DFT results

- PbZnMnF6 (P-31c): r2SCAN+U mean Bader charge (Pb) 1.65 e, mean Bader charge (Zn) 1.51 e, mean Bader charge (Mn) 1.65 e, mean Bader charge (F) -0.80 e
- AcFeN2 (P3_121): r2SCAN meta-GGA electrons per atom (filled shells, N 2p) 4.1, band centre from the valence band top (filled shells, N 2p) -2.90 eV
- Ca2Au2Al3 (C2/m): r2SCAN meta-GGA permittivity at 633 nm (ε1) -7.0, permittivity at 633 nm (ε2) 18
- Fe2(C2O4)(HPO4)2·4H2O (P2_1/c): r2SCAN+U+rVV10 bulk modulus 41 GPa